Calculated properties

Calculations on ScAl3N4 in Amm2 (at 4 GPa) with DD-PBE0 yield a calculated band gap of 4.32 eV.
Calculations on NaLiH4O2BrI in Pm with r2SCAN+D3(BJ) yield a calculated band gap of 4.47 eV.
With DFT-PBEsol, we obtain for RhCu5 in P4/mmm a calculated band gap of 0.00 eV.
Calculations on PdAl2F6 in Fm-3m (on the lattice of PdTl2F6) with DFT-PBEsol (remark: doubtful: two programs disagree under PBEsol) yield a calculated band gap of 0.68 eV.
With WC, we obtain for In2NP in P3m1 (at 0.5 GPa) a calculated band gap of 0.00 eV.
Calculations on NbTa2Mo3 in Cmm2 with r2SCAN+SOC yield a calculated band gap of 0.00 eV.
With DFT-HSE06, we obtain for chalcopyrite AgAlS2 in I-42d a calculated band gap of 3.14 eV. In the lab, it shows a band gap of 3.13 eV (chalcopyrite).
Calculations on PbB2O3F2 in P31m with DFT-HSE06 yield a calculated band gap of 6.83 eV.
Calculations on Cs3SeO4H in P-43m (on the lattice of Cs3SO4H) with DFT-PBEsol yield a calculated band gap of 1.52 eV.
Calculations on Mg3Hf4Zr2 in P-1 (at 1 GPa) with HISS yield a calculated band gap of 0.00 eV.
Calculations on MgHgTe2 in P-4m2 (+1% biaxial strain in the (001) plane) with DFT-PBEsol yield a calculated band gap of 0.59 eV.
With DFT-HSE06, we obtain for MgBi2ZrO6 in R-3 a calculated band gap of 3.79 eV.
Calculations on Z phase (TaCrN) (+1% biaxial strain in the (100) plane, other dimensions held) with HISS yield a calculated band gap of 0.00 eV.
Calculations on BaNiGa in P63/mmc with HSE03 yield a calculated band gap of 0.00 eV.
With DFT (LDA), we obtain for In2AlGaTe3Se in Cm a calculated band gap of 0.32 eV.
Calculations on AlBN2 in P-4m2 (+1.5% biaxial strain in the (110) plane, other dimensions held) with DD-r2SCANH yield a calculated band gap of 5.15 eV.